- hydroxylated monoclinic ZrO2(-111), with 4.5 bridging OH per nm², surface Zr atom (bonded to 6 O, and to S of the adsorbate; 1.6 Å below the adsorbate-free surface's top heavy atom) beside intact adsorbed HexSH, coverage 0.75 per nm²: HSE06 ΔSCF on r²SCAN+rVV10 geometries (remark: its lab check passed, but had no case like this; its calibration, in a metal, may not carry over; at best metastable, as a reacted form is lower; less sure for a transition metal in a compound) Zr 3d5/2 core ionization energy (relative to the vacuum level of the surface with no adsorbate, calibrated using one experimental peak) 185.83 eV